crystal	symmetry	functional	result
Hf6CN3	Pm	r²SCAN	bulk modulus B_0 211 GPa
BaInO	Pbcm	a learned potential, harmonic, on a structure that the potential relaxed and DFT didn't	lowest Γ-point optical phonon frequency from a machine-learned potential (negative if imaginary) 16 cm^-1; highest Γ-point phonon frequency without LO-TO splitting (machine-learning potential) 378 cm^-1; phonon ω_min over cell-doubling q (ML potential, < 0 if imaginary) 12 cm^-1; largest imaginary phonon frequency from a machine-learning potential (given as negative, 0 if none) 0 cm^-1; phonon ω_max (MLIP) 405 cm^-1; average vibrational frequency calculated with a machine-learned force field 134 cm^-1
CsRbMgCd2Te4	Ima2	r2SCAN+rVV10	calculated density 4.91 g/cm3; energy relative to competing phases 3 meV/atom; cohesion energy 2.75 eV/atom
Ba₂Sr₃P₃H	P6₃cm, no. 185	r²SCAN	net magnetization 0.0 μB per atom
AgCuHgGeTe₄ (103)	I4̄, no. 82	r2SCAN+rVV10	surface formation energy 0.5 J/m^2
BaPr₅P₄	R3̄m, no. 166	r2SCAN+rVV10	V/N 32 Å^3/atom
Te4S	C2	phonons at Γ and the response to a field (r2SCAN+rVV10)	static dielectric constant used in AMSET 28.2; effective polar optical phonon energy ħω_po 14 meV
silicon ditelluride	R3̄m, no. 166	r2SCAN+D4	V/N 28 Å^3/atom